Ba2Bi2Se5 (space group P-3m1) by rev-vdW-DF2 => lowest optical phonon at the zone centre (negative if imaginary) 25.45 cm⁻¹
boron nitride (BN) (space group Fmm2), +2.4% uniaxial strain along [100], other dimensions held by rev-vdW-DF2 => lowest optical phonon at the zone centre (negative if imaginary) 748.5 cm⁻¹
ordered In0.75Ga0.25P (space group I-43m) by PBEsol => lowest optical phonon at the zone centre (negative if imaginary) 34.82 cm⁻¹
thortveitite-type magnesium pyroarsenate, +0.8% uniaxial strain along [100] by PBEsol => lowest optical phonon at the zone centre (negative if imaginary) -90.63 cm⁻¹, mean electronic relative permittivity 3.248, long-wavelength refractive index (mean over directions) 1.802
cubic perovskite O3SrTa (space group Pm-3m) by PBE => lowest optical phonon at the zone centre (negative if imaginary) 84.02 cm⁻¹
W2C (space group Pbcn), -0.8% uniaxial strain along [001] by PBEsol => lowest optical phonon at the zone centre (negative if imaginary) 106.5 cm⁻¹
ordered AlSb0.75As0.25 (space group P-43m) by MACE-MPA-0 (machine-learned potential) => lowest optical phonon at the zone centre (negative if imaginary) 70.63 cm⁻¹
barium monoxide (BaO) (space group P4/nmm) by r²SCAN+rVV10 => lowest optical phonon at the zone centre (negative if imaginary) 113.9 cm⁻¹